First-principles data

## monoclinic HfO2, Ba_Hf–Ba_Hf pair
PBE0 results
remark: the host may rearrange around Ba_Hf(0)
binding energy (positive if they attract) (Ba_Hf(0) + Ba_Hf(0) → Ba_Hf–Ba_Hf(0)): 1.98 eV